First-principles data

## Na3Mn2CrS6 (C2/m)
r2SCAN results
quadrupole coupling size (Cr): 12.5 MHz
highest NQR line (Cr): 6.49 MHz

## Sr4Mn2O7 (P21/c)
r²SCAN+U results
elastic constant (C11): 219 GPa
elastic constant (C12): 65.7 GPa
elastic constant (C13): 72.9 GPa
elastic constant (C22): 165 GPa
elastic constant (C23): 63.3 GPa
elastic constant (C33): 180 GPa